Computed values

## rutile TiO2 with 2 Al for Ti and 1 O vacancy in 16 formula units, lowest arrangement found, (110) film strained 50% of the way to the lattice of IrO2, space group Cm, the ideal rutile cell's axes a ≤ b
PBEsol results
remark: not checked against measurements; the rutile cell can't hold a distortion that may lower it; for one orientation of the dopants
length of lattice vector a: 4.524 Å
unit-cell dimension b: 4.524 Å
lattice parameter c: 3.044 Å
unit-cell volume per formula unit (V/Z): 31.15 Å³
maximum absolute deviation of the lattice angles α, β, γ from 90°: 1.1 deg

## gas-phase dissociation MgH(NMe2) → MgH + NMe2
B2GP-PLYP-D3(BJ)//ωB97X-D3(BJ) results
remark: not checked against measurements
bond dissociation energy D_0: 2.93 eV

## interstitial H in a non-crystalline In-Ga-Zn mixed oxide (In:Ga:Zn = 2:1:3 by moles of metal), 162-atom sample no. 1, Fermi level at the conduction band minimum, against ½H2
HSE06 results
remark: a learned potential made the glass; not checked against measurements
formation energy E^f[X^q] of the lowest-energy site, q = +1: -1.39 eV
minimum formation energy across sites in the -1 charge state, excluding non-hydride configurations at -1: 0.74 eV

## methylated amorphous SiO$_2$ with 2.8 Si-CH$_3$/nm² and 1.4 OH/nm² (model of SiOCH), reaction [C2H3O2]* + Ru(chd)(CO)3 → [C2H3O2]Ru(chd)(CO)2* + CO (Ru(chd)(CO)3 = tricarbonyl(1,3-cyclohexadiene)ruthenium) at a full inhibitor layer of acetic acid (bound by AcOH + OH* → C2H3O2* + H2O; 0.7 per nm²), 1.45 nm² cell, gas at 10 Pa
transition-state theory on optB88-vdW//r2SCAN+rVV10 results
remark: not checked against measurements; an unconfirmed saddle; one patch of a glass that a learned potential made; the slab may have a lower form; with estimated vibrations
log10 of the forward rate constant from the adsorbed state (s⁻¹) at 250 °C: -3.6

## pristine p(2×2)-reconstructed Si(100) with buckled dimers, C atom (bonded to H, C and S, and to Si of the surface; one of 2 alike) of intact adsorbed thiophene, coverage 0.85 per nm²
r2SCAN+rVV10 results
interatomic distance between bonded C and H atoms: 1.09 Å
C-C bond distance: 1.56 Å
interatomic distance between bonded C and S atoms: 1.83 Å
bond length between adsorbate C and surface Si: 1.96 Å
vertical offset Δz from the highest non-H atom of the pre-adsorption surface: 1.4 Å

## amorphous In-Zn-O with In:Zn = 1:3, Zn atom (bonded to 4 O at 1.94 to 2.04 Å), defect-free, quenched sample 2
r2SCAN with semicore states results
remark: such values missed their lab check; a learned potential made the glass
⁶⁷Zn C_Q: 15.0 MHz

## an O vacancy in amorphous InGaZnO4 (cooled at 3 K/ps), 168-atom sample no. 2, Fermi level at the conduction band minimum, against ½O2
HSE06 (relaxed in HSE06) results
remark: a learned potential made the glass; not checked against measurements; corrected for the glass's own relaxation
ΔE$_f$(min) + ΔE$_m$(long-range) for charge state +2: 4.00 eV

## β-Si3N4 (P63/m), Zr on Si's site, net spin 1 μB at charge -1 and 0 μB at charge -2
HSE06 results
mass-weighted displacement ΔQ between charge states -1 and -2: 2.34 amu^½ Å
maximum ionic displacement between the -1 and -2 charge states: 0.23 Å

## clean Mo(110), diethyl disulfide adsorbed, 1.12 nm² cell
RPBE//r2SCAN+rVV10 results
remark: not checked against measurements
ΔE$_{ads}$ for the molecularly adsorbed state (negative = stable): -0.69 eV

## the gas-phase ligand exchange MoCp(CO)2(NO) + AlCl3 → MoCl(CO)2(NO) + AlCpCl2
r2SCAN-D4//ωB97X-D3(BJ) results
remark: not checked against measurements
enthalpy of reaction at 298 K: 141.3 kJ/mol

## interstitial O in a non-crystalline In-Ga-Zn mixed oxide (In:Ga:Zn = 3:1:1 by moles of metal), at a site where it rests at charge 0 as a peroxide ion, with O bonded to Ga at 1.95 Å, Zn at 2.14 Å, In at 2.30 Å, and O bonded to Zn at 2.09 Å, In at 2.26 Å, In at 2.43 Å
HISS results
remark: a learned potential made the glass; not checked against measurements, and a related check on crystals missed; one site in one model; includes a lasting rearrangement of the glass
(0/2-) CTL below the CBM: 1.28 eV
(0/2-) CTL above the VBM: 1.84 eV

## H_i at the Σ5 (310)[001] STGB of CsCl-type RhAl, one solute atom per 0.84 nm²
RPBE results
remark: not checked against measurements
segregation energy at the most stable site, relative to an interstitial site in bulk RhAl (negative = favourable): -1.30 eV

## a bilayer of α-In2Se3 (fourfold side up) on α-In2Se3 (fourfold side down) sliding from AbBcA BaCcB to AbBcA CbAaC stacking, sites lettered from the bottom, anions in capitals
r2SCAN+rVV10 results
remark: this method missed its lab check; a layer's own planes slip at some shifts, so it may keep its form only by symmetry
shear DW width (FK model): 3.51 nm

## TiN (Fm$\bar{3}$m), Ru interstitial migration
r2SCAN results
Q$_{Bader}$(Ru), lowest-energy state: 0.16 e
local magnetic moment on Ru in the most stable configuration: 0.0 μ_B
relaxation volume in the lowest-energy state: 23.9 Å³
minimum Ru-N distance in the ground state: 1.96 Å
minimum Ru-Ti distance in the ground state: 2.05 Å

## gaseous BiH3
PBE0-D3(BJ) results
d(Bi-H), centre to ligand: 1.785 Å
intrinsic atomic orbital partial charge on the central bismuth: 0.28 e
q$_{Bader}$(Bi), central atom: 0.84 e

## intermediate (INT) between the reactants WOF$_4$ + BH$_3$ and the addition product WH(BH$_2$O)F$_4$ in the gas phase, singlet, with both the old and the new bonds
ωB97M-V//ωB97X-D3(BJ) results
remark: not checked against measurements
relative enthalpy at 298 K (vs. separated reactants): -39.5 kJ/mol

## Ga–Ge pair (neutral atoms, isolated), lowest electronic state found, relative to the separate atoms
scalar-relativistic r2SCAN results
remark: not checked against measurements
interaction energy ΔE$_{int}$ at 0.6 Å: 865.6 eV
interaction energy ΔE$_{int}$ at 0.7 Å: 505.8 eV
interaction energy ΔE$_{int}$ at 0.8 Å: 295.9 eV
interaction energy ΔE$_{int}$ at 0.9 Å: 170.9 eV
interaction energy ΔE$_{int}$ at 1 Å: 102.1 eV
interaction energy ΔE$_{int}$ at 1.1 Å: 62.68 eV

## Ga-adatom-stabilized clean GaN(000$\bar{1}$)-(2×2) surface, reaction GaCH3(g) → GaCH3* (adsorption of a growth species), 1.05 nm² cell
rev-vdW-DF2//r2SCAN+rVV10 results
remark: not checked against measurements; a bond of the slab itself opens; includes a rearrangement of the surface
E$_{ad}$ (< 0 for a bound adsorbate): -3.15 eV

## amorphous In-Zn-O with In:Zn = 1:1, O atom (bonded to 2 In and 2 Zn; 3.40 Å from the defect) at interstitial H (charge -1; as H on metal; nearest metals Zn at 1.6 Å, In at 2.1 Å, In at 2.3 Å, Zn at 2.6 Å and Zn at 3.1 Å)
r2SCAN results
remark: such values missed their lab check; a learned potential made the glass; usually not the lowest form at this charge; includes a lasting rearrangement of the glass
¹⁷O QCC (C_Q): -1.71 MHz
electric field gradient asymmetry parameter: 0.83

## single Mn dopant replacing a host atom 4.1 Å under the Cu(111) surface
BEEF-vdW on rescaled rev-vdW-DF2 geometries results
remark: the same calculation in rev-vdW-DF2 missed its lab check on pure metals
substitutional formation energy referenced to a free Mn atom and solid Cu: -2.98 eV

## hydroxylated monoclinic HfO2(-111), with 2.3 terminal OH and 2.3 bridging OH per nm², surface O atom (bonded to 3 Hf, and to Hf of the adsorbate; 1.3 Å below the adsorbate-free surface's top heavy atom) beside the adsorbed product of the step O-Hf(NEt2)3* + H2O → O-Hf(NEt2)2(OH)* + HNEt2 (earlier: Hf(NEt2)4 binds at O-H and loses NEt2 as HNEt2), coverage 0.76 per nm²
PBEsol ΔSCF on r2SCAN+rVV10 geometries results
remark: its lab check passed, but had no case like this; the product may have lower forms
oxygen 1s ionisation energy referred to the adsorbate-free surface's vacuum level after calibration against a single measured line: 535.21 eV
ΔBE(O 1s) vs. the substrate peak: -0.14 eV

## loss of one Br ligand from Al(CH$_3$CH(CH$_2$)CH$_3$)Br$_2$* to form Al(CH$_3$CH(CH$_2$)CH$_3$)Br* and Br* on Al$_3$Ta(110) with Al termination
RPBE//rev-vdW-DF2 results
remark: this method puts whole depositions too far uphill
reaction energy E$_{rxn}$, non-interacting separate adsorbates: 0.16 eV

## gaseous IrCp(OH2)⁻, quartet, in loosely held pieces, anion of: aqua(cyclopentadienyl)iridium
B2GP-PLYP-D3(BJ)//ωB97X-D3(BJ) results
ΔE$_{elec}$ (doublet − quartet): 0.10 eV

## bare monoclinic ZrO2(-111), reaction Zr* + Hacac(g) → Zr(acac)* + H* (on O) at a top Zr atom (originally bonded to 6 O), 1.33 nm² cell
HSE06-D3(BJ)//r2SCAN+rVV10 results
remark: not checked against measurements
reaction energy of the ligand's uptake: -2.64 eV